DFT results

| Compound | Space group | System | Functional | Remark | Result |
|---|---|---|---|---|---|
| CdSiF6 | R-3 | - | GW (G0W0 from r2SCAN) | - | calculated band gap 9.40 eV |
| MnZn3Se4 (manganese zinc selenide) | P-43m | - | v2-sregTM | - | electron effective mass 0.15 m_e |
| BaAu2SnO2Se2 | C2 | - | BEEF-vdW | - | volume 28.1 Å³/atom |
| Ge2Sn | I-4m2 | - | SCAN | - | density of states within about 0.2 eV of the Fermi level 0.050 states/eV per atom |
| Na4H2ClBr | P2/m | at 6 GPa | PET-OMAD-S (machine-learned potential) | without LO-TO splitting | highest zone-center phonon 802 cm-1 |
| Zn3SnSe4 (zinc tin selenide) | I-42m | - | r2SCAN meta-GGA | - | lowest optical phonon at the zone centre (negative if imaginary) 39.37 cm⁻¹ |
| BaMgAsH | P4/nmm | - | HSE06 hybrid DFT | without LO-TO splitting | highest zone-center phonon 819 cm-1 |
| Ca10CuAg | I4/mmm | +2.4% biaxial strain in the (110) plane, other dimensions held | PET-OMat-S (machine-learned potential) | without LO-TO splitting | highest zone-center phonon 167 cm-1 |
| La-Pt-In compound LaPtIn3 | I4mm | -2% biaxial strain in the (001) plane | r2SCAN meta-GGA | without LO-TO splitting | highest zone-center phonon 187 cm-1 |
| CaMn2As2 (calcium manganese arsenide) | P-3m1 | +3% biaxial strain in the (0001) plane | HISS | not the ground state; without LO-TO splitting | highest zone-center phonon 215 cm-1 |
| GaAl5N5Sb | P3m1 | - | PET-OMat-S (machine-learned potential) | - | lowest optical phonon at the zone centre (negative if imaginary) 37.36 cm⁻¹ |
| ordered Ge0.5Si2.5C | Pmm2 | - | DFT (PBEsol) | - | formation energy 0.22 eV/atom |
| Na4ZnAs2 | R-3m | -2.4% biaxial strain in the (0001) plane, other dimensions held | AK13 | - | calculated smallest direct gap 2.808 eV |
| Sr3InO (strontium indium oxide) | Pm-3m | - | r2SCAN meta-GGA | - | lowest optical phonon at the zone centre (negative if imaginary) 86.35 cm⁻¹ |
| Zr2S (zirconium sulfide) | P-3m1 | - | r2SCAN meta-GGA | - | lattice constant a 3.533 Å; lattice constant c 5.642 Å; density 5.839 g/cm³; mean distance to the nearest neighbour 2.580 Å; mean distance from Zr to its 3 nearest neighbours 2.580 Å |
| Zr3Zn | Pmmm | - | DFT (PBEsol) | - | resistivity at 300 K 45.5 μΩ cm |
| Pb2CdSnTe4 (lead cadmium tin telluride) | R3m | +2% uniaxial strain along [0001], other dimensions held | r2SCAN meta-GGA | - | lowest optical phonon at the zone centre (negative if imaginary) 25.87 cm⁻¹ |
| Pt4AlGe3 (platinum aluminum germanide) | Pm | - | DFT (PBEsol) | - | bulk modulus 171 GPa |
| ordered Ba0.25Sr0.75NiSi | I4mm | at 2 GPa | r2SCAN+SOC | - | calculated band gap 0.00 eV |
| Rb2SCl6 | Fm-3m | +0.5% uniaxial strain along [111] | DFT (PBEsol) | - | volume 26.5 Å³/atom |
| MgPtSi (magnesium platinum silicide) | F-43m | - | PET-OMAD-S (machine-learned potential) | - | shear modulus (Hill average) 26.56 GPa; Young's modulus (Hill average) 74.05 GPa; elastic constant C11 154.1 GPa; elastic constant C12 97.98 GPa; elastic constant C44 25.60 GPa; Poisson's ratio (Hill average) 0.394 |
| SbInO3 | R3c | - | vdW-DF | - | formation energy -1.50 eV/atom |
| V2PtGa | P4/mmm | - | HSE06 hybrid DFT | - | density of states within about 0.2 eV of the Fermi level 0.631 states/eV per atom; mean Fermi velocity 4.652 10⁵ m/s |
| MgCd2BeSe4 (magnesium cadmium beryllium selenide) | Pm | - | PET-MAD-S 1.6 (machine-learned potential) | - | lowest optical phonon at the zone centre (negative if imaginary) 35.14 cm⁻¹ |